First-principles data

* CoNi5(11-20) surface (space group P-6m2), slab thickness = 6.1 Å: PET-OMat-S (machine-learned potential) γ_surf 2.43 J/m²
* V3Pd5 (space group Cmmm): HSE06 hybrid DFT DOS near E_F (about ±0.4 eV) 0.709 states/eV per atom